Calculations on the (C_O + C_O) complex in monoclinic ZrO2 (No. 14) (charge -1, spin 1/2, on the O site with 4 Zr at a mean 2.21 Å and the O site with 3 Zr at a mean 2.09 Å, about C1 symmetry, nucleus: Zr with 6 O at 2.08 to 2.29 Å and 1 C at 2.38 Å, 3.72 Å from the atom with the most spin) with HSE06 hybrid DFT (remark: hardly checked against measurements for such a metal; this charge is never the stable one; much of the isotropic part may be the PAW potential's error; the isotropic part is numerically unsure by about 3 MHz; the orbital term is left out, and may be large; the isotropic part lacks core polarization) yield a ⁹¹Zr hyperfine interaction tensor eigenvalue closest to zero of 4.50 MHz, a ⁹¹Zr hyperfine interaction tensor eigenvalue of second-largest magnitude of 5.64 MHz and a ⁹¹Zr principal hyperfine coupling constant of largest magnitude of -9.30 MHz.

Calculations on the (V_O + W_Hf) complex in ordered Hf0.5Zr0.5O2 (No. 7) (polar orthorhombic phase, Hf and Zr in alternate (001) planes, charge +3, spin 1/2, on the O site with 2 Hf and 2 Zr at a mean 2.19 Å, about C1 symmetry, nucleus: Zr with 7 O at 2.03 to 2.32 Å, 3.4 Å from the atom with the most spin) with HSE06 hybrid DFT (remark: hardly checked against measurements for such a metal; the isotropic part is numerically unsure by about 3 MHz; the isotropic part lacks core polarization) yield a ⁹¹Zr hyperfine interaction tensor eigenvalue closest to zero of -22.9 MHz, a ⁹¹Zr hyperfine interaction tensor eigenvalue of second-largest magnitude of -24.1 MHz and a ⁹¹Zr principal hyperfine coupling constant of largest magnitude of -28.0 MHz.